Task: estimate the GGA-PBEsol result for trigonal Ca3Al3Ge2NbO14 [P321, no. 150] (on the lattice of Ca3Al3Si2NbO14).
Answer: elastic stiffness constant C33 255.9 GPa, elastic stiffness constant C44 44.50 GPa, polycrystalline Poisson's ratio ν (Hill average) 0.362, polycrystalline longitudinal sound velocity 6.491 km s⁻¹, aggregate shear-wave velocity VS 3.017 km s⁻¹ and Debye temperature from elastic constants 444.5 K

Task: estimate the GGA-PBEsol result for tetragonal Na3TaSe4 [I-42m, no. 121].
Answer: elastic stiffness constant C33 23.86 GPa, elastic stiffness constant C44 3.50 GPa, polycrystalline Poisson's ratio ν (Hill average) 0.413, polycrystalline longitudinal sound velocity 2.613 km s⁻¹, aggregate shear-wave velocity VS 1.004 km s⁻¹ and Debye temperature from elastic constants 106.9 K

Q: What does GGA-PBEsol give for tetragonal Nb8Fe [I4/mmm, no. 139]?
A: The elastic stiffness constant C33 is 295.6 GPa, the elastic stiffness constant C44 is 35.60 GPa, the polycrystalline Poisson's ratio ν (Hill average) is 0.379, the polycrystalline longitudinal sound velocity is 5.421 km s⁻¹, the aggregate shear-wave velocity VS is 2.391 km s⁻¹ and the Debye temperature from elastic constants is 314.9 K.

Task: estimate the GGA-PBEsol result for tetragonal La2Cu2Se5 [P4_2/m, no. 84].
Answer: elastic stiffness constant C33 112.5 GPa, elastic stiffness constant C44 10.28 GPa, polycrystalline Poisson's ratio ν (Hill average) 0.387, polycrystalline longitudinal sound velocity 3.712 km s⁻¹, aggregate shear-wave velocity VS 1.593 km s⁻¹ and Debye temperature from elastic constants 185.0 K

Task: estimate the LDA result for rhombohedral Ba2SBr2 [R-3m, no. 166].
Answer: elastic stiffness constant C33 38.94 GPa, elastic stiffness constant C44 19.64 GPa and polycrystalline Poisson's ratio ν (Hill average) 0.321

Task: estimate the r²SCAN result for tetragonal Rb2Cd2SbBi [P4mm, no. 99] (on the lattice of Rb2Cd2AsBi).
Answer: elastic stiffness constant C33 46.70 GPa, elastic stiffness constant C44 6.07 GPa, polycrystalline Poisson's ratio ν (Hill average) 0.332, polycrystalline longitudinal sound velocity 2.788 km s⁻¹, aggregate shear-wave velocity VS 1.399 km s⁻¹ and Debye temperature from elastic constants 145.8 K

Q: What does vdW-DF-cx give for trigonal CsK2Cl3 [P-3m1, no. 164]?
A: The elastic stiffness constant C33 is 23.49 GPa, the elastic stiffness constant C44 is 14.24 GPa, the polycrystalline Poisson's ratio ν (Hill average) is 0.276, the polycrystalline longitudinal sound velocity is 3.304 km s⁻¹, the aggregate shear-wave velocity VS is 1.837 km s⁻¹ and the Debye temperature from elastic constants is 187.1 K.

Q: What does GGA-PBEsol give for tetragonal Cd3Zn2Se5 [I-4m2, no. 119]?
A: The elastic stiffness constant C33 is 74.30 GPa, the elastic stiffness constant C44 is 26.79 GPa, the polycrystalline Poisson's ratio ν (Hill average) is 0.348, the polycrystalline longitudinal sound velocity is 3.854 km s⁻¹, the aggregate shear-wave velocity VS is 1.862 km s⁻¹ and the Debye temperature from elastic constants is 211.0 K.